compound & symmetry & method & zone-centre transverse optical phonon frequency [cm⁻¹] & experiment \\
\hline
rock-salt AgBr & Fm-3m & PET-OMAD, harmonic, on a structure that the potential relaxed and DFT didn't & 89.5 & zone-centre TO phonon = 79.6 cm⁻¹ (single crystal, 298 K) \\